1. quadruple perovskite Mn4Cu3CeO12: r2SCAN+U electrons per atom (filled shells, Ce 5d) 1.4, band centre from the Fermi level (filled shells, Ce 5d) -4.68 eV, electrons per atom (filled shells, Ce 4f) 0.8, band centre from the Fermi level (filled shells, Ce 4f) -2.61 eV, electrons per atom (filled shells, Cu 3d) 9.2, band centre from the Fermi level (filled shells, Cu 3d) -2.70 eV
2. VCrB [Cmcm, no. 63]: r²SCAN states at the Fermi level per eV per atom of its element (V 3d) 0.32, states at the Fermi level per eV per atom of its element (Cr 3d) 0.13, states at the Fermi level per eV per atom of its element (B 2p) 0.022
3. LiSb3O4I2 [Amm2]: r²SCAN mean Bader charge (Li) 0.92 e, mean Bader charge (Sb) 1.85 e, mean Bader charge (O) -1.32 e, mean Bader charge (I) -0.59 e
4. Mg<sub>2</sub>Sc<sub>3</sub>CrS<sub>8</sub> [R-3m, no. 166]: r²SCAN quadrupole coupling size (Sc) 4.60 MHz, highest NQR line (Sc) 0.970 MHz, field gradient Vzz (Cr) 0.61 ×10²¹ V/m², field gradient's asymmetry (Cr) 0.00, quadrupole coupling size (Cr) 2.22 MHz, highest NQR line (Cr) 1.11 MHz
5. Ba<sub>3</sub>Sr<sub>2</sub>Mg<sub>3</sub> [Immm, no. 71]: r²SCAN nearest neighbours (Sr–Mg) 3.63 Å, nearest neighbours (Ba–Mg) 3.77 Å
6. Mg5AgGa2 [Pbam]: r²SCAN electrons per atom (filled shells, Ag 4d) 9.9, band centre from the Fermi level (filled shells, Ag 4d) -5.57 eV, electrons per atom (filled shells, Ga 4s) 1.7, band centre from the Fermi level (filled shells, Ga 4s) -6.09 eV, electrons per atom (filled shells, Ga 4p) 3.4, band centre from the Fermi level (filled shells, Ga 4p) -2.57 eV
7. La6N2Se3S [C2/m]: HSE theoretical band gap 0.00 eV
8. TiVNi<sub>6</sub> [P-6m2, no. 187]: r²SCAN nearest neighbours (Ni–Ni) 2.43 Å, nearest neighbours (Ti–Ni) 2.50 Å, nearest neighbours (V–Ni) 2.50 Å